Computed values

intermediate in the gas-phase ligand metathesis MoO2Br2 + BCl3 → MoO2BrCl + BBrCl2, singlet, with both the old and the new bonds / PW6B95-D3(BJ)//ωB97X-D3(BJ) (remark: not checked against measurements) / enthalpy at 298 K relative to the separated reactants 42.5 kJ/mol
amorphous In-Zn-O with In:Zn = 1:1, O vacancy (charge +1; the missing O was bonded to 1 In and 2 Zn; nearest metals Zn at 1.7 Å, Zn at 2.0 Å, In at 2.4 Å, In at 3.4 Å and Zn at 3.6 Å) / LAK on r2SCAN geometries (remark: not checked against measurements; a learned potential made the glass; the structure isn't a minimum in HSE06; it may ionize in a larger cell; this form is never the stable one in HSE06) / standard deviation of the whole ESR pattern from In, Ga and H hyperfine splittings 13.5 mT / standard deviation of the whole ESR pattern from In, Ga and H hyperfine splittings (without the nucleus that adds most) 9.2 mT / participation ratio of the spin (as a share of a cell of about 160 atoms) 0.052
antipolar orthorhombic (Pbca) ZrO2 with Sn on 3.12% of the cation sites and uncompensated vacancies on 1.56% of the O sites, stress-free, one quasi-random Zr31SnO63 cell / r²SCAN (remark: not checked against measurements) / shortest edge of the pseudocubic cell 5.036 Å / middle edge of the pseudocubic cell 5.111 Å / longest edge of the pseudocubic cell 5.278 Å
an isolated pair of neutral B and In atoms, lowest electronic state found, spin-unrestricted / scalar-relativistic ωB97M-V (remark: unlike r2SCAN's) / net number of unpaired spins (0.35 Å apart) 0.00
bare Mo(110) substrate, ordered monolayer of the thiol C6H6S (R-SH → RS* + ½ H2, R = phenyl), 4.09 molecules per nm², 2 per cell / r2SCAN+rVV10 on rev-vdW-DF2 geometries (remark: this kind of calculation missed its lab check; such changes were mostly too negative) / change in work function on coating -1.80 eV
gas-phase reaction GeH3(OMe) → GeH2(OMe) + H / r2SCAN-D4//PBE0-D3(BJ) / bond dissociation enthalpy at 298 K 332.7 kJ/mol
aqueous [IrCl5(H2O)]⁻, octahedral, doublet / ωB97M-V/SMD//B3LYP-D4 with 12 explicit outer waters / total intrinsic atomic orbital charge on the outer waters 0.04 e
amorphous phase of In-Ga-Zn-O with 1:2:1 cation stoichiometry, H atom (neighbours Ga at 1.54 Å (which has 3 O); nearest O at 2.48 and 2.50 Å) at interstitial H (charge -1; as H on metal; nearest metals Ga at 1.5 Å, Ga at 2.7 Å, In at 2.8 Å, Ga at 3.0 Å and Ga at 3.0 Å) / LAK on r2SCAN geometries (remark: such values missed their lab check, which had only other elements; a learned potential made the glass; usually not the lowest form at this charge; includes a lasting rearrangement of the glass) / quadrupole coupling C_Q of ²H 0.084 MHz / field-gradient asymmetry η 0.08
gas-phase reaction Ti(N(CH3)2)4 → TiH(N(CH3)2)3 + CH3NCH2 / RPBE//PBE0-D3(BJ) (remark: not checked against measurements) / reaction enthalpy at 298 K 146.1 kJ/mol
amorphous phase of In-Ga-Zn-O with 1:3:2 cation stoichiometry, Zn atom (bonded to 4 O; 3.48 Å from the defect) (the higher in coupling of 2 such) at an O vacancy (charge 0; the missing O was bonded to 3 Ga; nearest metals Ga at 1.4 Å, Ga at 1.7 Å, Ga at 1.9 Å, Zn at 3.5 Å and Zn at 3.5 Å) / HSE06 on r2SCAN geometries (remark: such values missed their lab check; a learned potential made the glass) / quadrupole coupling C_Q of ⁶⁷Zn 17.5 MHz
SiF2I2/RuSi(110) (CsCl-type, Ru/Si-terminated) / optB88-vdW//rev-vdW-DF2 (remark: the same calculation in rev-vdW-DF2 missed its lab check on binding energies; an adsorbed state has a lower form, perhaps behind a barrier) / harmonic free energy of adsorption at 10 Pa (200 °C) 0.45 eV / harmonic free energy of adsorption at 10 Pa (300 °C) 0.71 eV / harmonic free energy of adsorption at 10 Pa (400 °C) 0.97 eV
α-quartz SiO2 [P3221], O-site Se, charge +1, spin 1/2, about C1 symmetry, nucleus: O with 2 Si at 1.59 to 1.64 Å, 3.0 Å from the atom with the most spin / DD-PBE0 on HSE06 geometries / isotropic ¹⁷O hyperfine coupling a -2.27 MHz / axial ¹⁷O hyperfine coupling b (A∥ = a + 2b) -3.36 MHz / quadrupole coupling eQVzz/h of ¹⁷O -5.44 MHz / net spin on the atom (in its Voronoi cell) 0.019 electrons